Computed values

We ran PBE on C11b TaNi2 (under an applied pressure of 3 GPa) and found that its ρ0λ within the basal plane is 12.40 10⁻¹⁶ Ω m² and its bulk resistivity × MFP, c direction is 15.28 10⁻¹⁶ Ω m². We ran PBEsol on ThSi in P6_3/mmc (uniaxial [0001] strain of -3%) (remark: without LO-TO splitting) and found that its top zone-centre optical mode is 279 cm-1. We ran PBEsol on Zr5Al2C3 in R-3m (+0.5% (0001) biaxial strain) and found that its a is 3.318 Å, its c-axis lattice parameter is 51.27 Å, its crystal density is 5.566 g cm⁻³, its average nearest-neighbour interatomic distance is 2.428 Å, its minimum distance from C to its nearest neighbors is 2.244 Å and its distance from carbon to the furthest atom in its first coordination sphere is 2.372 Å. When K2PbSnCl6 in P4/mmm is calculated with HSE06@PBE, the calculated E_gap is 1.92 eV. We ran LDA on MgZn2O3 in Cm (ε_biax = +1.5% in the (001) plane, all other strains zero) and found that its average in-plane stress (tensile positive) is 4.794 GPa. When MgCd2ZnTe4 in Cm (under uniaxial strain of +1% in the [001] direction, other dimensions fixed) is calculated with MACE-MPA-0+D3(BJ) (machine-learned potential), the strain-induced change in total energy is 0.669 meV/atom and the uniaxial tensile stress (negative in compression) is 0.642 GPa. When a free-standing 2D crystal of SnBi2Se4 is calculated with r2SCAN (remark: doubtful), the electron affinity (EA) is 5.64 eV. When WRu in P-6m2 is calculated with r2SCAN, the calculated E_gap is 0.00 eV. Experiment gives WRu (phase not stated) a band gap of 0 eV (a metal, no gap). When MnFe7 in Cmmm is calculated with SevenNet-l3i5 (machine-learned potential), the volume per atom is 11.3 Å3/atom. We ran PBEsol on a sheet of InOCl and found that its electron affinity (EA) is 4.93 eV. We ran HSE06@PBE on MgZnO2 in P3m1 (+2% (0001) biaxial strain) and found that its calculated E_gap is 3.56 eV. Experimentally, Mg0.5Zn0.5O (alloy) has a band gap of 4.5 eV (film, metastable solid solution). We ran PBEsol on Zr2SiGe in Pmn2_1 and found that its volume per atom is 17.8 Å3/atom. We ran MACE-MPA-0 (machine-learned potential) on HfZrN2 in P4/nmm (+3.6% shear strain between [100] and [001]) and found that its strain-induced change in total energy is 5.033 meV/atom and its shear stress is 3.773 GPa. When Sn3GeSi2N8 in Pm (+0.75% biaxial strain in the (001) plane) is calculated with PBE, the volume per atom is 14.1 Å3/atom. We ran PBE on SrFe3Ge in P4/nmm and found that its net magnetic moment μ is 1.26 μB per atom. We ran HSE06 on MoSSe in P-6m2 and found that its calculated minimum vertical band gap is 1.218 eV.